First-principles data

Within r2SCAN meta-GGA, interstitial C next to a vacancy of La in Al2La in Fd-3m (remark: not checked against measurements; a host atom left its site as it relaxed) is found to have a formation energy above that of the most favorable C site, at the Al-rich extreme where the formation energy of a native defect falls to zero of 0.00 eV, a formation energy above that of the most favorable C site, at the La-rich extreme where the formation energy of a native defect falls to zero of 2.39 eV and a relative formation energy of C (most stable site = 0) at chemical potentials midway between the two limits of 1.06 eV.